Simulation summary

* monoclinic Sn2SSe3 (#5): optB88-vdW hole effective mass (harmonic mean over directions) 0.482 m0
* orthorhombic LiYLuF7 (#38): DFT (r2SCAN) (remark: doubtful) hole effective mass (harmonic mean over directions) 3.758 m0
* Mg2Cd2SeS3 (Pmm2): DFT (PBEsol) hole effective mass (harmonic mean over directions) 0.467 m0, VRH shear modulus G 42.08 GPa, Young's modulus (Voigt–Reuss–Hill average) 106.8 GPa, highest Gamma-point phonon wavenumber of the calculated cell 274.2 cm-1, enthalpy of mixing ΔH_mix from the Pmmn end members MgCdS2 and MgCdSe2 12.98 meV atom⁻¹, Poisson's ratio (Voigt–Reuss–Hill average) 0.269
* tetragonal InGa4N5 (#82): DFT (PBEsol) hole effective mass (harmonic mean over directions) 0.283 m0, VRH shear modulus G 91.81 GPa, Young's modulus (Voigt–Reuss–Hill average) 234.6 GPa, elastic stiffness coefficient c11 275.0 GPa, elastic stiffness coefficient c12 111.3 GPa
* trigonal InBAl6N8 (#156): r2SCAN+SOC hole effective mass (harmonic mean over directions) 0.799 m0
* rhombohedral AgZnSH (#166): optB88-vdW hole effective mass (harmonic mean over directions) 0.535 m0
* tetragonal K3Ca2F7 (#139): r2SCAN+D3(BJ)-ATM (remark: doubtful) hole effective mass (harmonic mean over directions) 6.153 m0
* rhombohedral ZnAlBiTe (#160): DFT (PBEsol) (remark: doubtful: the gap is so narrow that the bands may be inverted) hole effective mass (harmonic mean over directions) 0.047 m0
* trigonal ScNaTe2 (#164): vdW-DF2 hole effective mass (harmonic mean over directions) 0.303 m0, VRH shear modulus G 18.28 GPa, Young's modulus (Voigt–Reuss–Hill average) 45.80 GPa, elastic stiffness coefficient c11 65.77 GPa, elastic stiffness coefficient c12 23.33 GPa
* RbNa2P (Pmmn): hybrid DFT (HSE06) (remark: doubtful) hole effective mass (harmonic mean over directions) 1.188 m0
* rhombohedral MgLa2ZrO6 (#148): DFT (r2SCAN) hole effective mass (harmonic mean over directions) 1.158 m0
* orthorhombic AuS2I (#20): r2SCAN+D3(BJ) (remark: doubtful: two programs disagree under rVV10) hole effective mass (harmonic mean over directions) 0.731 m0